{"formula": "NaYP2O7", "sg": "P21", "xc": "r2SCAN", "remark": "without LO-TO splitting", "top optical phonon [cm⁻¹]": 1201}